First-principles data

The point defect P_{Ga} in zinc-blende gallium arsenide (space group F-43m) (charge +1, 1 unpaired electron, no free-carrier scattering, 1e20 defects/cm³) was studied in PBEsol (partly with r2SCAN force constants) + T-matrix and Boltzmann transport (remark: the same calculation in r2SCAN missed its lab check on dopants that give free carriers; the defect's scattering is probably a little low; leaves out scattering by the defect's spin or reorientation; from a small supercell, whose images affect the defect strongly), where its mean defect scattering rate of 0.5 THz phonons equals 0.20 ns⁻¹, its mean defect scattering rate of 1 THz phonons equals 5.2 ns⁻¹, its mean defect scattering rate of 1.5 THz phonons equals 69 ns⁻¹, its mean defect scattering rate of 2 THz phonons equals 57 ns⁻¹, its mean defect scattering rate of 3 THz phonons equals 36 ns⁻¹ and its mean defect scattering rate of 4 THz phonons equals 26 ns⁻¹. Within r2SCAN + T-matrix and Boltzmann transport, the point defect Co_{C} in 4H-silicon carbide (4H polytype, quasi-cubic (k) C site, charge +1, Co relaxed off the site, like an interstitial beside a vacancy, no free-carrier scattering, 1e20 defects/cm³) (remark: this method missed its lab check on dopants that give free carriers; the defect's scattering is probably a little low) is found to have a mean defect scattering rate of 2 THz phonons of 1.7 ns⁻¹, a mean defect scattering rate of 3 THz phonons of 170 ns⁻¹, a mean defect scattering rate of 4 THz phonons of 42 ns⁻¹, a mean defect scattering rate of 6 THz phonons of 260 ns⁻¹, a mean defect scattering rate of 8 THz phonons of 160 ns⁻¹ and a mean defect scattering rate of 12 THz phonons of 150 ns⁻¹. The point defect C_{N} in wurtzite aluminum nitride (space group P6_3mc) (neutral, 1 unpaired electron, 1e20 defects/cm³) was studied in PBEsol (partly with r2SCAN force constants) + T-matrix and Boltzmann transport (remark: the same calculation in r2SCAN missed its lab check; leaves out scattering by the defect's spin or reorientation; from a small supercell, whose images affect the defect strongly; rough, as a distortion around the defect is nearly unstable; the force constants are rough; sensitive to a small gap between the defect's levels), where its mean defect scattering rate of 2 THz phonons equals 860 ns⁻¹, its mean defect scattering rate of 3 THz phonons equals 190 ns⁻¹, its mean defect scattering rate of 4 THz phonons equals 120 ns⁻¹, its mean defect scattering rate of 6 THz phonons equals 72 ns⁻¹, its mean defect scattering rate of 8 THz phonons equals 76 ns⁻¹ and its mean defect scattering rate of 12 THz phonons equals 67 ns⁻¹. The point defect H_{i} in cubic boron nitride (neutral, 1 unpaired electron, 1e20 defects/cm³) was studied in r2SCAN + T-matrix and Boltzmann transport (remark: this method missed its lab check; leaves out scattering by the defect's spin or reorientation), where its mean defect scattering rate of 3 THz phonons equals 0.043 ns⁻¹, its mean defect scattering rate of 4 THz phonons equals 0.15 ns⁻¹, its mean defect scattering rate of 6 THz phonons equals 0.94 ns⁻¹, its mean defect scattering rate of 8 THz phonons equals 4.1 ns⁻¹, its mean defect scattering rate of 12 THz phonons equals 81 ns⁻¹ and its mean defect scattering rate of 16 THz phonons equals 86 ns⁻¹. N on O's site in wurtzite BeO (space group P63mc) (neutral, 1 unpaired electron, 1e20 defects/cm³) was studied in PBEsol (partly with r2SCAN force constants) + T-matrix and Boltzmann transport (remark: the same calculation in r2SCAN missed its lab check; leaves out scattering by the defect's spin or reorientation), where its mean defect scattering rate of 3 THz phonons equals 26 ns⁻¹, its mean defect scattering rate of 4 THz phonons equals 140 ns⁻¹, its mean defect scattering rate of 6 THz phonons equals 250 ns⁻¹, its mean defect scattering rate of 8 THz phonons equals 110 ns⁻¹, its mean defect scattering rate of 12 THz phonons equals 60 ns⁻¹ and its mean defect scattering rate of 16 THz phonons equals 69 ns⁻¹. Within PBEsol (partly with r2SCAN force constants) + T-matrix and Boltzmann transport, the point defect Fe_{Ga} in beta-gallium oxide (space group C2/m) (octahedral Ga site, neutral, 5 unpaired electrons, 1e20 defects/cm³) (remark: the same calculation in r2SCAN missed its lab check; leaves out scattering by the defect's spin or reorientation; the change in the bonds probably reaches beyond the atoms calculated; the longest shear waves are probably too slow) is found to have a mean defect scattering rate of 1 THz phonons of 0.019 ns⁻¹. Al on Si's site in β-Si3N4 (space group P63/m) (charge -1, no free-carrier scattering, 1e20 defects/cm³) was studied in r2SCAN + T-matrix and Boltzmann transport (remark: this method missed its lab check on dopants that give free carriers; the defect's scattering is probably a little low; this method makes the pure crystal's conductivity far too high), where its mean defect scattering rate of 2 THz phonons equals 0.097 ns⁻¹, its mean defect scattering rate of 3 THz phonons equals 1.2 ns⁻¹, its mean defect scattering rate of 4 THz phonons equals 1.9 ns⁻¹, its mean defect scattering rate of 6 THz phonons equals 14 ns⁻¹, its mean defect scattering rate of 8 THz phonons equals 46 ns⁻¹ and its mean defect scattering rate of 12 THz phonons equals 55 ns⁻¹. The point defect F_{i} in diamond-cubic germanium (charge -1, no free-carrier scattering, 1e20 defects/cm³) was studied in PBEsol (partly with r2SCAN force constants) + T-matrix and Boltzmann transport (remark: the same calculation in r2SCAN missed its lab check on dopants that give free carriers; the host's gap nearly or wholly closes in this functional), where its mean defect scattering rate of 0.5 THz phonons equals 0.0089 ns⁻¹, its mean defect scattering rate of 1 THz phonons equals 0.21 ns⁻¹, its mean defect scattering rate of 1.5 THz phonons equals 9.5 ns⁻¹, its mean defect scattering rate of 2 THz phonons equals 54 ns⁻¹, its mean defect scattering rate of 3 THz phonons equals 30 ns⁻¹ and its mean defect scattering rate of 4 THz phonons equals 4.5 ns⁻¹. Interstitial Cu in zinc-blende GeSi (space group F-43m) (ordered model, charge +1, no free-carrier scattering, 1e20 defects/cm³) was studied in r2SCAN + T-matrix and Boltzmann transport (remark: this method missed its lab check on dopants that give free carriers; the real, disordered material conducts heat much less well; rough, as an atom is too loosely held to be harmonic), where its mean defect scattering rate of 0.5 THz phonons equals 0.014 ns⁻¹, its mean defect scattering rate of 1 THz phonons equals 0.53 ns⁻¹, its mean defect scattering rate of 1.5 THz phonons equals 29 ns⁻¹, its mean defect scattering rate of 2 THz phonons equals 97 ns⁻¹, its mean defect scattering rate of 3 THz phonons equals 51 ns⁻¹ and its mean defect scattering rate of 4 THz phonons equals 42 ns⁻¹. The point defect Na_{i} in cubic carbon (space group Fd-3m) (charge +1, no free-carrier scattering, 1e20 defects/cm³) was studied in HSE06 (partly with r2SCAN force constants) + T-matrix and Boltzmann transport (remark: the same calculation in r2SCAN missed its lab check on dopants that give free carriers; from a small supercell, whose images affect the defect strongly), where its mean defect scattering rate of 4 THz phonons equals 0.93 ns⁻¹, its mean defect scattering rate of 6 THz phonons equals 6.2 ns⁻¹, its mean defect scattering rate of 8 THz phonons equals 31 ns⁻¹, its mean defect scattering rate of 12 THz phonons equals 370 ns⁻¹, its mean defect scattering rate of 16 THz phonons equals 160 ns⁻¹ and its mean defect scattering rate of 24 THz phonons equals 230 ns⁻¹. Within HSE06 (partly with r2SCAN force constants) + T-matrix and Boltzmann transport, the point defect Ga_{In} in bixbyite indium oxide (S6-symmetric In site, charge +2, no free-carrier scattering, 1e20 defects/cm³) (remark: the same calculation in r2SCAN missed its lab check on dopants that give free carriers; the defect's scattering is probably a little low; rough, as an atom is too loosely held to be harmonic) is found to have a mean defect scattering rate of 0.5 THz phonons of 0.17 ns⁻¹, a mean defect scattering rate of 1 THz phonons of 3.0 ns⁻¹, a mean defect scattering rate of 1.5 THz phonons of 19 ns⁻¹, a mean defect scattering rate of 2 THz phonons of 75 ns⁻¹, a mean defect scattering rate of 3 THz phonons of 140 ns⁻¹ and a mean defect scattering rate of 4 THz phonons of 120 ns⁻¹. C on B's site in zinc-blende BP (space group F-43m) (neutral, 1 unpaired electron, 1e20 defects/cm³) was studied in HSE06 (partly with r2SCAN force constants) + T-matrix and Boltzmann transport (remark: the same calculation in r2SCAN missed its lab check; leaves out scattering by the defect's spin or reorientation; from a small supercell, whose images affect the defect strongly), where its mean defect scattering rate of 1.5 THz phonons equals 0.0092 ns⁻¹, its mean defect scattering rate of 2 THz phonons equals 0.029 ns⁻¹, its mean defect scattering rate of 3 THz phonons equals 0.15 ns⁻¹, its mean defect scattering rate of 4 THz phonons equals 0.47 ns⁻¹, its mean defect scattering rate of 6 THz phonons equals 2.8 ns⁻¹ and its mean defect scattering rate of 8 THz phonons equals 7.8 ns⁻¹.